{"compound": "CrWMo2Pt8", "space_group": "I4/mmm", "method": "BLYP", "magnetic moment [μB/atom]": 0.1}
{"compound": "MnRh2Al3", "space_group": "P4/mmm", "system": "+1.5% biaxial (001) strain at constant perpendicular cell length", "method": "DFT-LDA", "magnetic moment [μB/atom]": 0.2}
{"compound": "FeCoSi2", "space_group": "P4/mmm", "method": "r2SCAN+SOC", "magnetic moment [μB/atom]": 0.3}
{"compound": "MnFe2Pt3", "space_group": "P2/m", "method": "r2SCAN meta-GGA", "remark": "not the ground state", "magnetic moment [μB/atom]": 1.9}
{"compound": "Eu2O2Se", "space_group": "P-3m1", "system": "-1% [11-20] uniaxial strain", "method": "SCAN+rVV10", "magnetic moment [μB/atom]": 2.4}
{"compound": "Cu2InMnSe4", "space_group": "I-42m", "method": "OFR2", "magnetic moment [μB/atom]": 0.5}
{"compound": "Fe3PtPd2", "space_group": "Cmmm", "method": "r2SCAN meta-GGA", "magnetic moment [μB/atom]": 1.8}
{"compound": "ZrVBr6", "space_group": "P-31m", "system": "at a pressure of 3 GPa", "method": "r2SCAN+D3(BJ)", "magnetic moment [μB/atom]": 0.0}